ωB97X-D3(BJ) run on gaseous SbBr⁺, doublet, cation of: antimony monobromide finished: r(Sb-Br) = 2.357 Å